DFT results

Cs3GeTeS3 (C2/m) was studied in DFT-r2SCAN, where its density equals 3.43 g/cm³ and its cohesive energy equals 3.22 eV/atom.
monoclinic AuHfTiO5 (P2/m) was studied in r2SCAN+U, where its density equals 8.26 g/cm³ and its energy above competing phases equals 58 meV/atom.
triclinic LaAlZrO5 (P-1) was studied in DFT-r2SCAN, where its density equals 5.13 g/cm³, its energy above competing phases equals 54 meV/atom and its cohesive energy equals 7.04 eV/atom.
When TbH3 (hexagonal, P-3c1) is measured, the density is 6.81 g/cm³. orthorhombic terbium trihydride (Pmmn) was studied in DFT-r2SCAN, where its density equals 7.52 g/cm³.
Within r2SCAN+rVV10, Li3CaCuTe3 (P21/m) is found to have a density of 4.43 g/cm³, an energy above competing phases of 40 meV/atom and a cohesive energy of 3.46 eV/atom.
In experiments on AgFeO2 (R-3m), the density is 6.39 g/cm³ (delafossite, single crystal, Berman balance in toluene). 3R-silver ferrite was studied in r2SCAN+U, where its density equals 6.51 g/cm³.
Within r2SCAN+U+rVV10, monoclinic Bi2VO4 (P2/m) is found to have a density of 7.23 g/cm³, an energy above competing phases of 65 meV/atom and a states at Fermi level of 0.08 per eV per atom.
Within DFT-r2SCAN, tetragonal RuAl2Si (P4/nmm) is found to have a density of 5.48 g/cm³, an energy above competing phases of 182 meV/atom, a cohesive energy of 4.93 eV/atom and a states at Fermi level of 0.19 per eV per atom.
trigonal In2GeTe4 (P3) was studied in r2SCAN+rVV10, where its density equals 5.85 g/cm³, its energy above competing phases equals 18 meV/atom and its cohesive energy equals 3.08 eV/atom.
Within DFT-r2SCAN, BaLaIn4 (Pmma) is found to have a density of 6.63 g/cm³, an energy above competing phases of 47 meV/atom, a cohesive energy of 3.21 eV/atom and a states at Fermi level of 0.65 per eV per atom.
rhombohedral LiMoO3 (R3c) was studied in vdW-DF3-opt2, where its density equals 4.88 g/cm³, its energy above competing phases equals 44 meV/atom and its states at Fermi level equals 0.30 per eV per atom.
V6CoP (Pm-3) was studied in DFT-r2SCAN, where its density equals 6.64 g/cm³, its energy above competing phases equals 67 meV/atom, its cohesive energy equals 4.90 eV/atom and its states at Fermi level equals 1.32 per eV per atom.